DFT results

We ran BEEF-vdW, on RPBE's structures on the N7Nb8O9(-211) surface (P1) and found that its ΔE_CO* (BEEF-vdW) is -0.59 eV.
When GeO5Sr3 (R3m) is calculated with r2SCAN+rVV10, the modulus of rigidity (G) is 39 GPa and the elastic modulus is 102 GPa.
We ran DFT (r2SCAN) on the (0001) surface of Pt3GaGe5 (P3m1) and found that its surface energy is 0.61 J/m².
We ran r2SCAN+rVV10 on PdSn4Te4 (palladium tin telluride) (P-43m) and found that its enthalpy of formation is -0.23 eV atom⁻¹.
When intermetallic Pt3In2 (Pnma) is calculated with DFT (r2SCAN), the volume per atom is 18.4 A^3/atom.
We ran DD-r2SCANH with spin-orbit coupling on Al2W3N6 (aluminum tungsten nitride) (P6_3/mcm) and found that its calculated energy band gap is 0.90 eV.
We ran DFT (r2SCAN) on the (001) surface of Mg15BeO16 (P42/mmc) (remark: perhaps lowered by a distortion) and found that its surface energy is 1.03 J/m².
We ran HSE06+D3 on AuBr (gold bromide) (P3_221) and found that its net magnetization is 0.00 Bohr magnetons per atom.